Simulation summary

Q: What does r2SCAN+rVV10 give for the reaction N-H* + HfCl4 → N-HfCl3* + HCl at a full inhibitor layer of (3-aminopropyl)triethoxysilane (bound by APTES → SiC9H22NO3* + H*; 1.7 per nm²), less one molecule per cell, on a-Si₃N₄ with 4.3 NH₂/nm² and 4.3 NH/nm² (1.16 nm² supercell) (remark: an unconfirmed saddle; one patch of a glass that a learned potential made; the slab has a lower form)?
A: The reacting Hf-N distance at the transition state is 2.06 Å, the shorter of the two N-H distances involved in the reaction at the transition state is 2.46 Å, the d_long(N-H) of the reacting pairs at the TS is 6.32 Å, the reacting Hf-Cl distance at the transition state is 4.60 Å and the reacting H-Cl distance at the transition state is 1.30 Å.

Task: estimate the r2SCAN+rVV10 result for the reaction Hf(NMe2)4 → Hf(NMe2)3* + NMe2* (Hf(NMe2)4 = tetrakis(dimethylamido)hafnium) at a full inhibitor layer of diethyl disulfide (bound by Et2S2 → 2 C2H5S*; 2.7 per nm²), less one molecule per cell, on bare W(110) surface (1.48 nm² supercell) (remark: an unconfirmed saddle; the inhibitors move aside, over an unknown barrier; the reference layer relaxed to a lower form).
Answer: reacting Hf-N distance at the transition state 3.92 Å and reacting N-W distance at the transition state 2.06 Å

Q: What does r2SCAN+rVV10 give for the reaction HfCp(NMe2)3 → Hf(C5H5)(NMe2)2* + NMe2* (HfCp(NMe2)3 = (cyclopentadienyl)tris(dimethylamido)hafnium) at a full inhibitor layer of isopropanol (bound by iPrOH → C3H7O* + ½ H2; 3.4 per nm²) on bare Cu(111) surface (1.48 nm² supercell) (remark: the inhibitors move aside, over an unknown barrier)?
A: The reacting Hf-N distance at the transition state is 3.45 Å and the reacting N-Cu distance at the transition state is 2.87 Å.